Calculated properties

Q: What does LDA on r2SCAN+rVV10 geometries give for a free-standing (110) film of 6 cation layers cut from tetragonal (P42/nmc) HfO2 (indexed on a 3.6 × 3.6 × 5.2 Å cell, with 3 H2O taken up on each face per 26 Å² cell) (remark: not checked against measurements; some molecules are loosely bound and turn easily; sensitive to the arrangement of H)?
A: The absolute value of the vacuum-level discontinuity across the film is 0.01 eV.

Q: What does RPBE + transition-state theory with r2SCAN vibrations give for the Si self-interstitial in zirconium disilicide (ZrSi₂) [Cmcm] (remark: the same calculation in r2SCAN missed its lab check on diffusion in compounds)?
A: The base-10 logarithm of the a-axis defect diffusivity in cm²/s at 300 °C is -8.9.

Task: estimate the harmonic transition-state theory on r2SCAN+rVV10//rev-vdW-DF2 result for Ir(111): Ir(CH₃C(O)CC(CH₃)O)(C₂H₄)₂* -> Ir(C₂H₄)₂* + CH₃C(O)CC(CH₃)O* (remark: the same calculation in rev-vdW-DF2 missed its lab check on barriers; no saddle, as the path falls straight to the products).
Answer: log10 k_fwd (s⁻¹) at 200 °C 12.6, log10 k_fwd (s⁻¹) at 300 °C 12.5, log10 k_fwd (s⁻¹) at 400 °C 12.5 and common logarithm of the rate constant of the back reaction in s⁻¹ per site, at 300 °C and unit coverages 5.9

Q: What does HSE06 hybrid DFT give for interstitial Mn in monoclinic zirconium oxide [P2₁/c] (remark: a lower state may be missing; less sure for a partly filled d or f shell; a charge may not be stable; the host's gap may be too narrow; this method missed its lab check)?
A: The (+4/+3) CTL above the VBM is 0.35 eV, the (+4/+3) CTL below the CBM is 4.92 eV, the (+1/0) CTL above the VBM is 4.66 eV, the donor ionization energy (+1/0) is 0.60 eV, the acceptor ionization energy (0/−1) is 4.86 eV and the (0/−1) CTL below the CBM is 0.41 eV.

Q: What does optB88-vdW//rev-vdW-DF2 give for Pt8Al21 [I41/a]?
A: The harmonic formation enthalpy at 298 K is -0.779 eV atom⁻¹.

Task: estimate the PBE0-D3(BJ)//ωB97X-D3(BJ) result for gaseous Mo(NtBu)F⁻ (triplet, anion of: (tert-butylimido)fluoromolybdenum) (remark: the singlet is spin-contaminated, so the true gap is probably about twice this).
Answer: singlet–triplet splitting ΔE_ST (singlet minus triplet, no ZPE) 0.30 eV

Task: estimate the ωB97M-V//ωB97X-D3(BJ) result for the dipolar dissociation (DD) channel e⁻ + MoClBr₃ → Br⁻ + [MoClBr₂]⁺ + e⁻ (gas phase) (remark: not checked against measurements).
Answer: thermochemical onset at 0 K 8.32 eV

Q: What does rev-vdW-DF2//r2SCAN+rVV10 give for the reaction Y(tfac)* + Htfac(g) → Y(tfac)2* + H* (on O) (tfac = trifluoroacetylacetonate) at a top Y atom (originally bonded to 5 O) on bare bixbyite-type Y₂O₃(111) (surface area of 1.94 nm² per cell) (remark: not checked against measurements; a state may be metastable)?
A: The ΔE_uptake of the ligand is -1.83 eV.

Q: What does ωB97M-V//PBE0-D3(BJ) give for the gas-phase reaction In(NMe2) → In + NMe2 (remark: not checked against measurements; spin-orbit coupling is treated only roughly)?
A: The bond dissociation enthalpy at 298 K is 236.3 kJ mol⁻¹, the ΔG_r at 298 K and 1 bar is 198 kJ mol⁻¹, the ΔG_r at 500 K and 1 bar is 172 kJ mol⁻¹ and the ΔG_r at 700 K and 1 bar is 147 kJ mol⁻¹.

Task: estimate the harmonic transition-state theory on RPBE//rev-vdW-DF2 result for SiH₂I(ads) → SiHI(ads) + H(ads) on Si-terminated PtSi(011) (axes b < a < c).
Answer: log10 k_fwd (s⁻¹) at 200 °C 4.8, log10 k_fwd (s⁻¹) at 300 °C 6.1, log10 k_fwd (s⁻¹) at 400 °C 7.0 and common logarithm of the rate constant of the back reaction in s⁻¹ per site, at 300 °C and unit coverages 5.0

Q: What does r2SCAN-D4//ωB97X-D3(BJ) give for the gas-phase protolysis Rh(CH2CHCH2)3 + HN(CH3)2 → Rh(CH2CHCH2)2(N(CH3)2) + CH3CHCH2 (remark: the same calculation in ωB97M-V missed its lab check on activation energies; the saddle lies below the separated products)?
A: The H(TS) − H(separated reactants) at 298 K on the singlet (S = 0) surface is 48.9 kJ mol⁻¹.

Q: What does PW6B95-D3(BJ)//ωB97X-D3(BJ) give for the reactant complex of the gas-phase reaction Ru(cyclo[CHCHCHCHN])(EtCp) + Si(OH)(NH2)3 → Ru(cyclo[CHCHCHCHN])(OSi(NH2)3) + EtCpH (singlet; second reactant: a molecular model of a silanol on nitride; surface modeled: silicon nitride; EtCpH: 1-ethylcyclopentadiene) (remark: not checked against measurements)?
A: The H_rel (298 K, separated reactants as zero) is -35.7 kJ mol⁻¹.

Q: What does transition-state theory on optB88-vdW//r2SCAN+rVV10 (no better than guessing on published processes) give for the initial uptake of (cyclopentadienyl)tris(dimethylamido)hafnium after the inhibitor 1,2,4-triazole (100 Pa; a full layer wherever it stays) on clean Cu(111) compared with amorphous SiO₂ with an OH density of 4.1 nm⁻² (partial pressure of the precursor: 10 Pa) (remark: r2SCAN+rVV10 missed its lab check on sticking probabilities; first steps on ideal surfaces, not a film's selectivity; one patch of a glass that a learned potential made; the limits are for a further step that takes 1 s or no time; the slab has a lower form; this approach missed its lab check on selectivity; uptake on Cu(111) is rough)?
A: The lower bound on the orders of magnitude by which uptake is faster on Cu(111) than on SiO₂ at 150 °C is -3.8, the lower bound on the orders of magnitude by which uptake is faster on Cu(111) than on SiO₂ at 250 °C is -4.3, the upper bound on log10 of the uptake-rate ratio, Cu(111) to SiO₂, at 150 °C is 0.0 and the upper bound on log10 of the uptake-rate ratio, Cu(111) to SiO₂, at 250 °C is 0.0.

Q: What does HISS give for oxygen vacancy near the a-HfO₂/a-Al₂O₃ interface (3-coordinated site (all Al) in a-Al₂O₃, 5.1 Å away from interface 2, E_F at the top of the a-HfO₂ valence band, μ set by molecular O₂) (remark: one site in one model; not converged with the cell's size; not checked against measurements)?
A: The formation energy for a defect charge of +1 is 2.63 eV.

Q: What does transition-state theory on r2SCAN+rVV10 give for the reaction MoCl5 → MoCl4* + Cl* on W(110) (clean surface) (supercell area 1.13 nm², p_gas = 10 Pa) (remark: this method missed its lab check on sticking probabilities; a lower, reacted state exists; the product can fall back, so it assumes a further step that takes 1 s)?
A: The log10 of the net turnover frequency in s⁻¹ at 150 °C, neglecting competing reactions is 2.2, the log10 of the net turnover frequency in s⁻¹ at 250 °C, neglecting competing reactions is 1.9, the log10 of the net turnover frequency in s⁻¹ at 350 °C, neglecting competing reactions is 1.6 and the log10 of the net turnover frequency in s⁻¹ at 450 °C, neglecting competing reactions is 1.4.

Task: estimate the r2SCAN+rVV10 result for a perovskite SrTiO₃ supercell of 4 formula units with 1 Ti replaced by Sc and another 1 by Nb (lowest-energy configuration found, zero stress, space group P1, pseudocubic axes with a ≤ b ≤ c) (remark: this method missed its lab check; functionals disagree on how polar it is; the cell is polar, so this may be a frozen ferroelectric's response; omits the quantum motion that keeps real SrTiO3 non-polar).
Answer: frequency of the soft mode polarized along a 92 cm^-1, frequency of the soft mode polarized along b 92 cm^-1, soft-mode frequency along the c axis 84 cm^-1, a-axis soft-mode contribution normalized to the a-axis ionic dielectric constant 0.19, soft-mode dielectric strength normalised to the sum over all polar phonons (E ∥ b) 0.19 and fractional soft-mode contribution to ε_ion along c 0.73

Task: estimate the r2SCAN meta-GGA result for a Ga atom (bonded to 4 O at 1.85 to 1.87 Å) in In-Ga-Zn oxide (amorphous, 2:2:1 metal atomic ratio) (quenched structure 6, no defects) (remark: such values missed their lab check; a learned potential made the glass).
Answer: ⁷¹Ga quadrupole coupling constant (C_Q) 17.3 MHz and asymmetry parameter of the nuclear quadrupole interaction 0.07

Q: What does ωB97M-V/SMD//B3LYP-D4 give for the acid hydrolysis of the Si-O bond in the silicon oxynitride cluster model Si(NH₂)(OH)₂-OSiH₃ by aqueous H₃O⁺ (3 additional explicit water molecules, 1 M etchant, associative mechanism) (remark: this method missed its lab check; probably overstates the barrier, as another protonated group would leave first)?
A: The gas-phase electronic contribution to ΔG‡ at 25 °C is 33.8 kJ mol⁻¹, the implicit-solvent correction to the activation free energy at 25 °C is -0.4 kJ mol⁻¹, the zero-point vibrational energy (ZPVE) contribution to the Gibbs energy of activation at 25 °C is -4.5 kJ mol⁻¹, the thermal correction to ΔH‡ at 25 °C (ZPE not included) is -1.7 kJ mol⁻¹ and the -TΔS term in the Gibbs free energy barrier at 25 °C is 3.6 kJ mol⁻¹.

Q: What does HSE06 + Boltzmann transport with a constant relaxation time give for LaRh3 [R-3m] (r2SCAN structure) (remark: the same calculation in r2SCAN missed its lab check on Hall coefficients for a constant mean free path)?
A: The low-field ordinary Hall constant at 295 K for a field applied along the a direction (positive if hole-like) is 0.456 ×10⁻¹⁰ m³/C, the low-field ordinary R_H (295 K, H ∥ c) is 1.66 ×10⁻¹⁰ m³/C and the orientationally averaged weak-field ordinary Hall coefficient at 295 K is 0.857 ×10⁻¹⁰ m³/C.

Task: estimate the DLPNO-CCSD(T)/CBS//B3LYP-D4 plus ωB97M-V/SMD solvation result for the aqueous cleavage of the Si-O bond of Si(CH3)3-OSiH3 (a cluster model of a low-k organosilicate) by acid hydrolysis with H3O⁺ (3 further explicit waters, etchant at 1 mol/L, direct path with no adduct) (remark: this method missed its lab check; probably too high, as the hydronium must stay beside the bond).
Answer: Gibbs free energy barrier at 25 °C (largest rise from the reactants or any preceding minimum) 99.5 kJ mol⁻¹ and log10 of the reaction rate per bond in 1/s from the Eyring equation at 25 °C with 1 M etchant -4.6

Q: What does LAK on r2SCAN geometries give for a Ga atom (bonded to 4 O at 1.82 to 1.86 Å) (the lower in coupling of 2 such) in amorphous indium-gallium oxide (3:1 In:Ga) (quenched structure 4, no defects) (remark: such values missed their lab check; a learned potential made the glass)?
A: The ⁷¹Ga quadrupole coupling constant (C_Q) is 9.3 MHz.

Task: estimate the transition-state theory on PBE0-D3(BJ) result for the gas-phase reaction Hf(MeCp)2Me(OMe) → Hf(MeCp)2HMe + HCHO (remark: not checked against measurements; the saddle lies below the separated products).
Answer: log10 of the HPL rate constant k∞ in s⁻¹ at 200 °C -13.7, log10 of the HPL rate constant k∞ in s⁻¹ at 300 °C -9.1 and log10 of the HPL rate constant k∞ in s⁻¹ at 400 °C -5.8

Task: estimate the r2SCAN with HSE06 band edges result for Nb on Ti's site in tetragonal PbTiO3 [P4mm] (with the pure elements as reservoirs) (remark: not checked against measurements).
Answer: E_form (E_F at midgap) 0.70 eV and equilibrium charge state for a mid-gap Fermi level 1 e

Q: What does r2SCAN+rVV10//rev-vdW-DF2 give for SiH₂I₂(ads) → SiHI₂(ads) + H(ads) on Si-terminated CoSi₂(111) (remark: the same calculation in rev-vdW-DF2 missed its lab check; the saddle is mainly another motion than the bond's breaking)?
A: The energy barrier for the surface reaction from the adsorbed initial state is 0.27 eV and the transition-state level on the energy profile, with the gas-phase reactant as zero is -0.27 eV.

Q: What does LC-ωPBE-D3(BJ)/SMD//B3LYP-D4 give for Ga-P bond breaking by OH⁻(aq) in GaP modeled as a Ga(OH)₂(H₂O)-PH₂ cluster (no further explicit waters, etchant at 1 mol/L, an alternative to the lowest path found, hydrolysis) (remark: this method missed its lab check; the metal has fewer neighbors than in many solids, so may react far more easily than its film; the metal may hold too few waters; with so few waters the separated reactants lie too high, so the etchant seems too reactive; ωB97M-V's barriers on metals are below measured ones)?
A: The Gibbs free energy barrier at 25 °C (largest rise from the reactants or any preceding minimum) is 112.8 kJ mol⁻¹.

Task: estimate the r2SCAN+rVV10 result for (2,4-dimethylpentadienyl)(ethylcyclopentadienyl)ruthenium adsorbed on a full inhibitor layer of acetylacetone (enol) (bound by Hacac → C5H7O2* + ½ H2; 2.5 per nm²) on Ru(0001) (clean surface) (A = 1.57 nm² per cell).
Answer: d(H_mol···O_inh), shortest 2.25 angstrom, vertical position of the precursor's Ru atom relative to the topmost non-hydrogen atom of the unperturbed layer, positive above 0.2 angstrom and net QTAIM (Bader) charge of the adsorbed species 0.00 e

Q: What does PBEsol on r2SCAN+rVV10 geometries give for perovskite SrTiO3 with 1 Hf for Ti in 4 formula units ((001) film at 0% biaxial strain, space group P1, pseudocubic axes a ≤ b) (remark: this method missed its lab check; for one orientation of the dopants)?
A: The electronic dielectric constant along a is 5.55, the ε_∞ along b is 5.56 and the ε_∞ (E ∥ c) is 5.49.

Task: estimate the PBEsol ΔSCF on r2SCAN+rVV10 geometries result for an O atom (in ClMoO2; bonded to Mo, and to Al of the surface) of reacted MoO2Cl2 (split into ClMoO2 (on Al and N) and Cl (on Al)) on bare AlN(10-10) (coverage 1.08 per nm²) (remark: not checked against measurements; other products may be lower).
Answer: ΔBE(O 1s) vs. O bonded to Mo in MoO₂Cl₂(g) -3.12 eV

Task: estimate the rev-vdW-DF2 result for the band of the symmetric Si-H stretch of SiH3 bonded to Si (one mode per cell) at the reacting site before the step SiH3* → SiH* + H2(g) (at two bonded surface atoms (Si-SiH3 and Si-H)) on otherwise H-passivated (110) surface of Si (in-plane cell area of 1.3 nm²).
Answer: mean bond distance of the stretching bonds 1.499 angstrom

Q: What does HISS give for interstitial W in 4H-carborundum [P6₃mc] (total magnetic moment 1 μB for q = +3 and 0 μB for q = +2) (remark: such values missed their lab check)?
A: The full width at half maximum of the emission band at 0 K for electron capture at charge +3 is 0.35 eV and the emission linewidth at 0 K for hole capture by the +2 charge state is 0.33 eV.

Q: What does rev-vdW-DF2//r2SCAN+rVV10 give for the reaction N (adatom) + Ge (top layer) → N (top layer) + Ge (adatom) (an adatom's exchange into the top layer) on clean Ge(001) 2×1 (A = 2.56 nm² per surface cell) (remark: not checked against measurements; its electronic state is in doubt)?
A: The reaction energy for forming the product at the most favourable site found is -0.20 eV.

Task: estimate the HSE06-D3(BJ)//r2SCAN+rVV10 result for the reaction MoO2Br* + H2 → MoHOBr(OH)* on β-Si3N4(0001) with 6.0 OH and 6.0 NH per nm², carrying the product of O-H* + MoO2Br2 → O-MoO2Br* + HBr (A = 1.50 nm² per cell) (remark: not checked against measurements; the reference surface relaxed to a lower form; the slab has a lower form).
Answer: saddle-point energy relative to the isolated reactants 1.50 eV and energy of the adsorbed products relative to the separated reactants 0.16 eV